Simulation summary

Si0.5Ge0.5(100)-(2×1), with one H on each dimer atom, surface Si atom (bonded to H, 2 Si and Ge; 0.1 Å below the surface's top heavy atom) by HSE06 ΔSCF on r2SCAN+rVV10 geometries (remark: one random arrangement of the alloy) -> Si 2p3/2 ionization potential (IP, relative to vacuum, aligned to one experimental line) 104.18 eV, ΔE_B(Si 2p3/2) relative to the substrate line 0.18 eV
O-enriched Mo(110)/a-Al2O3/Mo(110) stack (+6.2 O/nm²) by PBEsol (remark: one small model of the interface) -> number of electrons gained by the electrode per unit interface area from Bader analysis -7.19 per nm²
aqueous-phase [GaF2(H2O)4]+, singlet state, octahedral geometry by B3LYP-D4/C-PCM with no outer waters -> internuclear distance of the Ga–F bond 1.836 Å, min. Ga–water bond length 2.052 Å, longest Ga–O(H2O) bond 2.061 Å
H at an interstitial site in amorphous In-Ga-Zn oxide (In:Ga:Zn = 2:1:2 at. ratio), 161-atom supercell, sample 1 by HISS (remark: a learned potential made the glass; the activation energy is too high, to judge by measurements) -> macroscopic migration barrier, highest saddle on the easiest long-range path minus deepest-site energy, q = +1 1.26 eV
Ga2O3 in the amorphous phase, O atom (of a hydroxyl; neighbours Ga at 1.94 Å (which has 5 O), Ga at 1.97 Å (5 O); H at 0.968 Å; 0.97 Å from the defect) at interstitial H (charge +1; as a hydroxyl; nearest metals Ga at 2.4 Å, Ga at 2.5 Å, Ga at 3.0 Å, Ga at 3.3 Å and Ga at 3.4 Å), broadened by 1 eV, energy scale aligned to the experimental peak of ZnO by r2SCAN with half a core hole (remark: not checked against measurements; a learned potential made the glass) -> O K-edge absorption intensity at the top of peak 1 of 2 (as a cross section) 1.31 Mb, absolute height of the 2nd of 2 peaks in the oxygen K-edge absorption spectrum 1.10 Mb
isolated Al atom on suspended defect-free single-layer 2H-MoS2, strained 4% biaxially in tension, adsorption geometry, 81-atom sheet under periodic boundary conditions by r2SCAN+rVV10 (remark: the spin state depends on the k-mesh) -> HOMO energy relative to the vacuum level on the atom's side -4.94 eV, LUMO level, with the atom-side vacuum level as zero -4.83 eV
NH3 on the wurtzite ZnO(10-10) facet, hydroxylated with 3.0 terminal and 3.0 bridging OH per nm² and carrying 3.0 H2O per nm², molecular adsorbate, areal density 0.75 nm⁻² by r2SCAN+rVV10 -> shortest O-H···N hydrogen bond length, from surface H to acceptor N 1.59 Å, largest Δd(N-H) on adsorption 0.015 Å
the third transition state in the aqueous cleavage of the Si-N bond of Si(NHSiH3)3-NH2 (a cluster model of silicon nitride) by HO2⁻ (keeping its O-O bond), 3 further explicit waters, etchant at 1 mol/L, associative path; at this point: Si-O forms by B3LYP-D4/C-PCM -> Si–N distance to the leaving group 2.041 Å, imaginary-mode frequency ν_i (magnitude) 91 cm⁻¹, d(Si–O) of the forming bond 2.570 Å, angle between the forming bond and the leaving-group bond 79 deg
LiNbO3 (space group R3c), LiNbO3-type structure, in compression along [0001], other stresses relaxed by r2SCAN -> bond distance r_Nb–O (bond stretched most by the load, compressive strain 10%) 2.079 Å, bond distance r_Nb–O (bond stretched most by the load, compressive strain 12%) 2.074 Å, bond distance r_Nb–O (bond stretched most by the load, compressive strain 14%) 2.070 Å, bond distance r_Nb–O (bond stretched most by the load, compressive strain 16%) 2.069 Å
gaseous SiMe4, name: tetramethylsilane by ωB97X-D3(BJ) -> Si–C distance (center to ligand) 1.875 Å, angle C-Si-C 109 deg
gaseous SiHBr, name: bromosilylene by PBE0-D3(BJ)//ωB97X-D3(BJ) (remark: not checked against measurements) -> vertical EA 1.24 eV, electron affinity (adiabatic) 1.42 eV, VDE (anion) 1.55 eV
AlN(0001) surface (3/4 ML NH2 + 1/4 ML NH3 atop Al) bearing N-MoOCl3* formed from N-H* and MoOCl4 with release of HCl, H2 adsorbed, lateral cell area: 1.00 nm² by r2SCAN+rVV10 (remark: the polar slab has an unscreened field; the precursor's own reaction is doubtful; the reference surface relaxed to a lower form) -> Δμ_z of the cell on adsorption, with z along the outward normal and positive meaning positive end outward 0.00 e Å, ZPVE contribution to the adsorption energy 0.05 eV, harmonic entropy change of adsorption, ΔS_ads(250 °C, 1 bar) -67 J/(mol K)
Mg segregated at the Σ9 (221)[1-10] symmetric tilt grain boundary in bcc Mo, replacing molybdenum 2.7 Å from the grain-boundary plane, one solute atom for every 0.89 nm² by r2SCAN (remark: this method missed its lab check) -> segregation energy from substitutional solution in bulk molybdenum (negative when the solute is bound) -0.28 eV
gas-phase dissociation ZrCpMe⁻ → ZrMe + Cp⁻ by ωB97M-V//ωB97X-D3(BJ) (remark: not checked against measurements; a ground state's spin is unsure) -> energy of dissociation at 0 K 3.09 eV
CrB-type YSi (space group Cmcm), monocrystalline, zero surface specularity, mean over crystallographic orientations by r2SCAN + spin-orbit coupling + a Boltzmann size-effect model (remark: not checked against measurements; its bulk resistivity comes from a calculation that missed its lab check) -> resistivity of a 5 nm wide square wire at 295 K 118 uOhm cm, resistivity of a 10 nm wide square wire at 295 K 78.4 uOhm cm, resistivity of a 20 nm wide square wire at 295 K 59.0 uOhm cm, resistivity of a 50 nm wide square wire at 295 K 47.9 uOhm cm
amorphous InGaZnO4 (cooled at 3 K/ps), O atom (bonded to 1 In, 1 Ga and 1 Zn; 2.96 Å from the defect) at interstitial H (charge +1; as a hydroxyl; nearest metals Zn at 2.4 Å, In at 2.6 Å, In at 2.7 Å, In at 2.8 Å and In at 2.8 Å) by r2SCAN (remark: such values missed their lab check; a learned potential made the glass) -> nuclear quadrupole coupling constant C_Q of ¹⁷O 5.41 MHz, EFG asymmetry parameter η 0.74